According to r²SCAN+rVV10, tetragonal Si3Ge (112) [diamond structure (110)]/cubic CeO2 (110) has an ideal work of separation (W_sep) of 2.53 J m-2, a shortest distance across the interface of 1.65 Å and an interface dipole of 1.60 eV.
At the r²SCAN+rVV10 level, I-4 InPS4(100) on Pm-3m SrMnO3(111) shows an ideal work of separation (W_sep) of 1.07 J m-2, a shortest distance across the interface of 2.15 Å and an interface dipole of 2.96 eV.
According to r²SCAN+rVV10 with HSE06 band edges, I41/amd YSi2(001) on P63/mmc WS2(0001) (remark: this method failed a lab check: a barrier's change between two metals on one substrate) has an n-type Schottky barrier height of 0.54 eV and a p-type Schottky barrier height of 0.96 eV.
According to r²SCAN+rVV10, I4/mmm Sr2ZnN2(001) on Fd-3m Ca2Ta2O7(100) has a shortest distance across the interface of 1.84 Å and an interface dipole of -1.67 eV.
According to r²SCAN with HSE06 band edges, a Ru3Zn/a-ZrO2 gate stack (remark: a learned potential made the glass; doubtful) has a p-type Schottky barrier height of 3.74 eV.
At the r²SCAN+rVV10 with HSE06 band edges level, a film of orthorhombic Ag2BaSnS4 (001) on monoclinic La2SiO5 (100) shows an E_v(Ag2BaSnS4) - E_v(La2SiO5) of 2.08 eV and an E_c(Ag2BaSnS4) - E_c(La2SiO5) of -2.85 eV.
At the r²SCAN+rVV10 with HSE06 band edges level, P63/mmc Ti(0001) on P-3m1 BaMg2Bi2(0001) (remark: this method failed a lab check: a barrier's change between two metals on one substrate) shows an n-type Schottky barrier height of 0.16 eV.
According to r²SCAN+rVV10, the W (110)/TaB (111) interface has a separation work of 5.49 J m-2, a work of adhesion (limited to the metal's work of cohesion) of 5.49 J m-2, an equilibrium wetting angle θ_eq of 66 ° and an interfacial spacing d of 1.88 Å.
According to r²SCAN with HSE06 band edges, ErGa3 deposited on c-BN (001) (remark: this method failed its lab check; 4f levels left out) has an n-type Schottky barrier height of 3.19 eV and a p-type Schottky barrier height of 2.59 eV.
According to r²SCAN+rVV10, the RhTe2–single-layer ZrS3 interface has a work per unit area to rigidly separate the interface of 0.283 J m-2, a height of the monolayer above the substrate surface of 3.439 Å, a contact work function of 5.193 eV and a vacuum-level shift ΔE_vac upon sheet adsorption of -0.035 eV.
At the r²SCAN+rVV10 level, I-42d CuPN2(101) on I-42d CuAlTe2(001) shows an ideal work of separation (W_sep) of 1.50 J m-2, a shortest distance across the interface of 1.77 Å and an interface dipole of -0.41 eV.
According to r²SCAN+rVV10, orthorhombic Ni2Si (001)/cubic Gd3Ga5O12 (110) (remark: this method failed a lab check: work of separation) has an ideal work of separation (W_sep) of 2.29 J m-2.
According to r²SCAN+rVV10, cubic Mo (110)/monoclinic BeP2 (11-1) has a shortest distance across the interface of 2.41 Å and an interface dipole of -0.04 eV.
According to r²SCAN+rVV10, orthorhombic CaNb2O6 (100)/hexagonal WSe2 (0001) has an ideal work of separation (W_sep) of 0.34 J m-2, a shortest distance across the interface of 3.06 Å and an interface dipole of -0.65 eV.
According to r²SCAN+rVV10, cubic NiSi2 (110)/tetragonal CuGaS2 (110) has a shortest distance across the interface of 2.34 Å and an interface dipole of -0.22 eV.
According to r²SCAN+rVV10, cubic Nb3Te (100)/tetragonal Ba2HfS4 (001) has a shortest distance across the interface of 2.40 Å and an interface dipole of 1.33 eV.
According to r²SCAN with HSE06 band edges, PtCoO2 deposited on 6H-SiC (000-1) (remark: this method failed its lab check) has an n-type Schottky barrier height of 1.81 eV and a p-type Schottky barrier height of 1.10 eV.
At the r²SCAN+rVV10 level, I41/amd YSi2(101) on C2/c Bi2Ti4O11(100) shows a shortest distance across the interface of 1.74 Å and an interface dipole of -0.11 eV.
According to r²SCAN+rVV10, hexagonal Pd2Ge (10-11)/hexagonal C (0001) has an ideal work of separation (W_sep) of 0.59 J m-2, a shortest distance across the interface of 2.39 Å and a ΔΦ (Pd2Ge relative to C) of 0.24 eV.
According to r²SCAN with HSE06 band edges, Lu3Si5 deposited on Ge (111) has an n-type Schottky barrier height of 0.28 eV and a p-type Schottky barrier height of 0.37 eV.
At the r²SCAN+rVV10 level, cubic VH2 (111)/tetragonal HfO2 (001) shows a shortest distance across the interface of 1.98 Å and an interface dipole of -0.06 eV.
At the r²SCAN+rVV10 level, P21/m MoTe2(001) on F-43m CdSe(110) shows a shortest distance across the interface of 3.61 Å and an interface dipole of -0.18 eV.
At the r²SCAN+rVV10 with HSE06 band edges level, W (110) [Im-3m] on top of cubic Ba2MgWO6 (110) (remark: this method failed a lab check: a barrier's change between two metals on one substrate) shows an n-type Schottky barrier height of 0.45 eV and a p-type Schottky barrier height of 3.84 eV.
According to r²SCAN+rVV10 with HSE06 band edges, Fm-3m GeTe(110) on Pbcm TlF(001) has an E_v(GeTe) - E_v(TlF) of 2.48 eV and an E_c(GeTe) - E_c(TlF) of -0.74 eV.
At the r²SCAN+rVV10 level, monoclinic HfO2 (10-1)/cubic Pt (100) (remark: an idealized interface; this method failed its lab check) shows a clamped-ion interfacial 1/C of 0.8 m²/F and an EOT increase with ions held fixed of 0.3 Å.
According to r²SCAN+rVV10 with HSE06 band edges, the PtTe–single-layer MoSSe (S side down) interface (remark: this method failed a lab check: a barrier's change between two contacts, against spectra) has an n-type Schottky barrier height of 0.572 eV and a p-type Schottky barrier height of 1.375 eV.
According to r²SCAN+rVV10 with HSE06 band edges, a film of monoclinic HfZrO4 (001) [ferroelectric hafnia (100)] on orthorhombic BiVO4 (010) has an E_v(HfZrO4) - E_v(BiVO4) of -0.21 eV and an E_c(HfZrO4) - E_c(BiVO4) of 1.96 eV.
According to r²SCAN+rVV10, R-3 MgPdF6(01-12) on P212121 Ag2GeO3(010) has an ideal work of separation (W_sep) of 0.75 J m-2, a shortest distance across the interface of 2.03 Å and an interface dipole of 1.41 eV.
At the r²SCAN+rVV10 level, tetragonal InGaAs2 (100) [zincblende (110)]/tetragonal CdSnAs2 (110) shows an ideal work of adhesion of 1.44 J m-2, a minimum film–substrate interatomic distance of 2.43 Å and an interface dipole of 0.13 eV.
According to r²SCAN+rVV10 with HSE06 band edges, the Ni (001)/ZrO2-terminated BaZrO3 (001) interface has an n-type Schottky barrier height of 1.75 eV.
According to r²SCAN+rVV10 with HSE06 band edges, I4/mmm TiH2(101) on R-3m RbDyS2(0001) (remark: this method failed a lab check: a barrier's change between two metals on one substrate; 4f levels left out) has an n-type Schottky barrier height of 2.85 eV and a p-type Schottky barrier height of 0.29 eV.
According to r2SCAN meta-GGA, a crystalline Zr/a-ZrO2 gate stack, with 2 interfacial O atoms per nm² (remark: a learned potential made the glass) has a work function of the metal surface exposed by separating the interface of 3.737 eV and an unrelaxed W_ad of 4.390 J m-2.